First-principles data

Within r2SCAN+U+rVV10, monoclinic Co<sub>2</sub>SbBr<sub>8</sub> in C2/m, #12 is found to have a magnetic moment of 0.00 μ_B/atom.

Within r2SCAN, monoclinic Hf<sub>4</sub>GeSb<sub>7</sub> in Pm, #6 is found to have a shortest Ge–Sb distance of 2.78 Å, a shortest Hf–Ge distance of 2.82 Å, a Sb–Sb nearest-neighbor distance of 2.91 Å and a shortest Hf–Sb distance of 2.93 Å.